Simulation summary

We ran r2SCAN on HSE06 geometries on F on O's site next to a vacancy of Ga in β-Ga2O3 (space group C2/m) (charge +1, spin 3/2, on the Ga site with 4 O at a mean 1.84 Å and the O site with 3 Ga at a mean 1.91 Å, about Cs symmetry, nucleus: O with 3 Ga at 2.01 to 2.06 Å, 3.03 Å from the atom with the most spin) (remark: the ground state is unsure) and found that its quadrupole coupling eQVzz/h of ¹⁷O is -12.9 MHz and its net spin on the atom (in its Voronoi cell) is 0.811 electrons.
We ran r2SCAN on HSE06 geometries on a vacancy on the lanthanum sublattice in A-type lanthanum(III) oxide (charge 0, spin 1/2, about C1 symmetry, nucleus: O with 4 La at 2.37 to 2.49 Å, 3.76 Å from the atom with the most spin) (remark: a lower, rearranged state exists; the state is in doubt) and found that its quadrupole coupling eQVzz/h of ¹⁷O is -0.90 MHz and its net spin on the atom (in its Voronoi cell) is 0.020 electrons.
We ran r2SCAN on HSE06 geometries on a complex of substitutional nitrogen on the oxygen site and substitutional silicon on the hafnium site in monoclinic hafnium dioxide (charge 0, spin 1/2, on the O site with 4 Hf at a mean 2.20 Å, about C1 symmetry, nucleus: O with 3 Hf at 2.04 to 2.12 Å, 3.16 Å from the atom with the most spin) (remark: this charge is never the stable one) and found that its quadrupole coupling eQVzz/h of ¹⁷O is -0.58 MHz and its net spin on the atom (in its Voronoi cell) is 0.016 electrons.
We ran r2SCAN on HSE06 geometries on C on Si's site next to interstitial Cu in α-quartz SiO2 (space group P3221) (charge 0, spin 1/2, about C2 symmetry, nucleus: O with 1 Si at 1.58 Å and 1 Cu at 1.78 Å, 1.78 Å from the atom with the most spin, mean of 2 alike) and found that its quadrupole coupling eQVzz/h of ¹⁷O is -3.56 MHz and its net spin on the atom (in its Voronoi cell) is 0.085 electrons.